First-principles data

A surface O atom (bonded to 2 Si, and to Zr of the adsorbate; 1.5 Å below the adsorbate-free surface's top heavy atom; one of 2 alike) beside intact adsorbed ZrCl4 on non-crystalline SiO2 carrying 4.1 Si-CH3 terminations per nm² of surface (adsorption density 0.69 nm⁻²) was studied in r2SCAN ΔSCF on r2SCAN+rVV10 geometries (remark: its lab check passed, but had no case like this; one small patch, and a learned potential made the glass; at best metastable, as a reacted form is lower), where its O 1s BE (vs. E_vac of the adsorbate-free surface, one-point calibration to experiment) equals 537.77 eV, its ΔEB(O 1s) relative to the substrate line equals 0.43 eV, its initial-state contribution to the substrate-referenced oxygen 1s binding-energy shift equals 0.58 eV and its final-state component of the O 1s CLS (referenced to the substrate line) equals -0.15 eV.
A surface O atom (bonded to H and 2 Zn; accepting an H bond from O; 0.1 Å above the adsorbate-free surface's top heavy atom) beside reacted EtOH (split into C2H5O (on Zn) and H (on O)) on hydroxylated wurtzite ZnO(0001), with 5.6 bridging OH per nm² (coverage 0.92 per nm²) was studied in r2SCAN ΔSCF on r2SCAN+rVV10 geometries (remark: the slab has an unscreened polarization field; the slab's own field lowers the top's lines by roughly 0.2 eV against the substrate's; other products may be lower), where its O 1s BE (vs. E_vac of the adsorbate-free surface, one-point calibration to experiment) equals 534.71 eV, its ΔEB(O 1s) relative to the substrate line equals 1.43 eV and its initial-state contribution to the substrate-referenced oxygen 1s binding-energy shift equals 0.36 eV.
Within PBEsol ΔSCF on r2SCAN+rVV10 geometries, an O atom (in C5H9O2; bonded to C, and to Si of the surface; accepting an H bond from O) of reacted acetylacetone (enol) (turned into C5H9O2 (with H from the slab, on Si)) on Si0.5Ge0.5(100)-(2×1), with one H on each dimer atom (coverage 0.82 per nm²) (remark: one random arrangement of the alloy; other products may be lower) is found to have an O 1s BE (vs. E_vac of the adsorbate-free surface, one-point calibration to experiment) of 536.41 eV.
A surface O atom (bonded to 2 Al, and to Si of the adsorbate; 0.3 Å below the adsorbate-free surface's top heavy atom; one of 2 alike) beside reacted SiCl4 (split into Cl2Si (on O) and 2 × Cl (on Al)) on bare amorphous Al2O3 (coverage 0.90 per nm²) was studied in PBEsol ΔSCF on r2SCAN+rVV10 geometries (remark: its lab check passed, but had no case like this; one small patch, and a learned potential made the glass; other products may be lower), where its O 1s BE (vs. E_vac of the adsorbate-free surface, one-point calibration to experiment) equals 538.56 eV and its ΔEB(O 1s) relative to the substrate line equals 1.67 eV.